Computed values

crystal; space group; method; remark; E_form [eV atom⁻¹]
Au2In2Sb; P-3m1; BEEF-vdW; -; -0.1
BeCa₃N₂O; P4/mmm; LDA; doubtful: it includes the strain energy of another functional's geometry; -1.8
CsHIRb₃Te; Imm2; HSE; -; -1.0
AlIrRhZn; F-43m; HSE; -; -0.9
PtRhScZn; I-4m2; RPA@r²SCAN; -; -0.9
Sc3In3AlN7; R3m; LDA; doubtful: it includes the strain energy of another functional's geometry; -1.2
AuMg₃Zn₂; Amm2; PET-OMat-S (machine-learned potential); -; -0.2
BaO₄SrZn₂; Pmn2₁; r²SCAN; -; -2.3
Mn₂Ni₃RhSc₂; Fmmm; optB86b-vdW; doubtful: it includes the strain energy of another functional's geometry; -0.3
AsGaInP; R3m; r²SCAN+D3(BJ)-ATM; -; -0.2
MgTlP; P4/nmm; r²SCAN; -; -0.4
Se₆SnTi₂; R-3; GGA-PBEsol; doubtful: it includes the strain energy of another functional's geometry; -0.8
Zr4Ta4ZnAu3; I4mm; HSE; -; -0.3
HfOSc₂V; P4/mmm; HSE; "not the ground state; doubtful: it includes the strain energy of another functional's geometry"; -1.2
Cl₆GeNa₂Zn; R3; HSE; -; -1.4
AuC₂SiV₄; P-6m2; r²SCAN+SOC; -; -0.5
BiIn₂SbSe₄; P2/m; GGA-PBEsol; -; -0.3
AlIn₄N₄Sb; R3m; optB88-vdW; -; 0.0
AlGa₃P₂Sb₂; P3m1; GGA-PBEsol; -; -0.2
TiLi2; P6/mmm; rSCAN; -; 0.4
Ga₂Hg₂S₃Se; Cm; r²SCAN+rVV10; -; -0.3
InBNP; P3m1; PET-OMAD-S (machine-learned potential); -; -0.2
BaInSr; F-43m; rSCAN; -; -0.3
GePbSiSn; I2₁2₁2₁; GGA-PBEsol; -; 0.2
Al₅NbRh₄; P4/mmm; BEEF-vdW; -; -0.9
CdHgSSe; R3m; GGA-PBEsol; -; -0.4
GeSi₂Sn₂; R3m; PET-OMat-S (machine-learned potential); -; 0.1
BaMgGe; P4/nmm; AM05; -; -0.5
Na₃S₂SbSe₂; Fmm2; WC; doubtful: it includes the strain energy of another functional's geometry; -0.8
Ru₃Si₂Ta; P4/mmm; LDA; doubtful: it includes the strain energy of another functional's geometry; -0.6
CdSn₃Sr₂; Cm; GGA-PBEsol; -; -0.5
CsInO₄RbTl; P2/m; r²SCAN+D3(BJ); -; -1.4